DFT results

LAK predicts that Ba2SbVO6 (space group P4/mmm, No. 123) (ferromagnetic configuration) has a magnetic moment per atom of 0.16 μB per atom.
GGA-PBEsol predicts that SrPbZr2O6 (space group Pmm2, No. 25) (+1% [010] uniaxial strain) has a unit-cell parameter a of 4.107 Å, a unit-cell parameter b of 8.343 Å, a c of 4.198 Å, a crystal density of 6.618 g/cm^3, an avg. NN distance rNN of 2.151 Å and a smallest first-neighbour distance of oxygen of 1.994 Å.